First-principles data

At the B2GP-PLYP-D3(BJ)//ωB97X-D3(BJ) level, the gas-phase dissociative electron attachment e⁻ + MnCp(CO)(N2) → Mn(CO)(N2)⁻ + Cp (remark: not checked against measurements; a ground state's spin is unsure; spin-contaminated) shows a thermochemical threshold energy at 0 K of 3.36 eV. According to r²SCAN-D4//ωB97X-D3(BJ), the gas-phase dissociative ionization e⁻ + Sn(hmds)(OH) → Sn(hmds) + OH⁺ + 2 e⁻ (hmds: bis(trimethylsilyl)amido) (remark: not checked against measurements) has a thermochemical threshold energy at 0 K of 16.94 eV.